Simulation summary

- BiAc2Rb3S6 (space group C2/m, no. 12), antisite Ac on the Rb sublattice (AcRb), 4g (0, 0.33, 0), in the defect's most favourable growth limit: r2SCAN+rVV10 with HSE06 band edges (remark: further charges may be stable) E_form at the VBM (q = +2) -2.83 eV, E_form at the VBM (q = +1) -0.43 eV, E_form at the VBM (q = 0) 2.57 eV
- B-Ta2O5 (space group C2/c), Sn on Ta's site, in the growth that favours it most: r2SCAN with HSE06 band edges (remark: further charges may be stable) defect formation enthalpy with the Fermi energy at midgap 0.75 eV
- PbSb2O6-type calcium metaantimonate, neutral Ca vacancy (VCa), Ca-rich: r2SCAN meta-GGA defect formation energy without geometry optimisation 13.21 eV, change in total magnetic moment 2 μ_B
- rutile tin dioxide (space group P42/mnm, no. 136), H–N complex (H_i–N_O): PBE0 (remark: N_O–H_i(+5) may not be converged; the host may rearrange around N_O–H_i(+5); N_O(+4) may not be converged; the host may rearrange around N_O(+4)) E_bind (N_O (q = +4) + H_i (q = +1) -> (N_O–H_i) (q = +5), positive means attraction) -1.05 eV
- PtZnMgO4 (space group Imma, no. 74), (101) surface, terminated by half a plane of Mg, with Zn beneath: r2SCAN meta-GGA Δz of surface Mg (positive away from the slab center) -0.20 angstrom
- MnZnSiO4 (space group Cmcm, no. 63), (001) surface, terminated by half a plane of Mn, with O beneath: r2SCAN+U mean of the two principal surface stresses (tension positive) 1.1 N/m
- MgCu2SiS4 (space group Pmn21, no. 31), N atom occupying a S lattice site (NS), Wyckoff position 2a (0, 0.7, 0.34): HSE06 hybrid DFT (remark: further charges may be stable) (0/−) acceptor level above the valence band 0.66 eV, (0/−) acceptor level below the conduction band 2.40 eV
- AlZn2CuS4 (space group I-42m, no. 121), (110) surface, CuAlS2-terminated, with Zn2S2 beneath, from the bulk band edges: HSE06 hybrid DFT electron affinity χ 3.22 eV
- Ba2AsSe3Br (space group Pnma, no. 62), antisite Se on the As sublattice (SeAs), Δμ at the growth limit of lowest defect ΔH_f: r2SCAN+rVV10 with HSE06 band edges (remark: further charges may be stable) defect formation enthalpy with the Fermi energy at midgap 1.00 eV
- InZr2N MAX phase, silicon dissolved at low concentration: r2SCAN meta-GGA (remark: it replaces In) ΔH_sol at saturation 1.41 eV, volume change -7.4 Å³ per solute atom
- clinopyroxene magnesium metagermanate (space group C2/c, no. 15), Li atom occupying a Mg lattice site (LiMg), 4e (0, 0.73, 0.25): r2SCAN with HSE06 band edges (remark: further charges may be stable) no. of unpaired e⁻ (charge 0) 1, no. of unpaired e⁻ (charge -1) 0.00
- PrBO3 (space group Pnma), Cl on O's site, site 4c at 0.1 0.25 0.57: HSE06 hybrid DFT (remark: 4f levels left out) (+/−) transition level above the valence band 4.40 eV, (+/−) transition level below the conduction band 1.94 eV
- ScInSe2 (space group R3m), In on Se's site, site 3a at 0 0 0.6: r2SCAN+rVV10 with HSE06 band edges (remark: further charges may be stable) (−/3−) transition level above the valence band 0.10 eV, (−/3−) transition level below the conduction band 0.29 eV
- ZnKAs (space group P63/mmc, no. 194), (11-20) surface, ZnKAs-terminated, with ZnKAs beneath: r2SCAN+rVV10 mean of the two principal surface stresses (tension positive) 0.0 N/m
- Co4Fe3Ge2 (space group P-3m1, no. 164), (01-13) surface, Co4Fe3Ge2-terminated, with Co4Fe3Ge2 beneath: r2SCAN meta-GGA Δz of surface Co (positive away from the slab center) -0.09 angstrom, Δz of surface Fe (positive away from the slab center) -0.03 angstrom, Δz of surface Ge (positive away from the slab center) 0.15 angstrom
- CoFe3 (space group I4/mmm, no. 139), (100) surface, CoFe3-terminated, with CoFe3 beneath: r2SCAN meta-GGA mean of the two principal surface stresses (tension positive) 2.0 N/m
- Cs3CoBr5 (space group I4/mcm), (110) surface, ending in half a plane of Cs2Br2 over Cs: r2SCAN+U+rVV10 sphere-integrated magnetic moment of the topmost cobalt atoms 2.59 μ_B
- GaCu2CaF8 (space group C2/m, no. 12), (110) surface, Cu-terminated, with F beneath: r2SCAN meta-GGA surface formation energy 0.50 J/m2
- AlInAs2 (space group R3m, no. 160), (01-18) surface, InAlAs-terminated, with As beneath, from the bulk band edges: r2SCAN+rVV10 electron affinity χ 4.00 eV
- monoclinic zirconia, F_i migration, 1- charge state: RPA+ on HSE06's orbitals (remark: The lowest form's or the saddle's largest moves, in the smaller cell and then in HSE06, add up to over 0.8 Å, so HSE06's value is less sure; this method missed its lab check) E_mig (within the (1 0 0) plane) 1.50 eV
- GaAlF6 (space group R-3), Si on Ga's site: r2SCAN with HSE06 band edges (remark: further charges may be stable) PL band width W(300 K) for hole capture by the 0 state 0.98 eV
- NbTi3O8 (space group P2/m, no. 10): r2SCAN+U average volume per atom 10.8 Å3/atom
- 6H-Ru2InBa3O9, neutral Ba vacancy (VBa), 4f (1/3, 2/3, z) with z = 0.09, Ba-rich chemical potentials: r2SCAN meta-GGA defect formation energy without geometry optimisation 8.04 eV, change in total magnetic moment 2 μ_B
- SnxHf1−xO2 (x = 0.881) (space group P42/mnm, no. 136), randomly substituted solid solution: r2SCAN meta-GGA average volume per atom 12.2 Å3/atom